Simulation summary

MnCu2TeO6 (R3, no. 146), neutral manganese on the copper site (Mn_Cu) (6-fold site), calculated in a cell of 40 atoms
functional: r2SCAN meta-GGA
total spin moment per cell: 16 μB
largest local spin magnetic moment μ_spin: 3.004 μB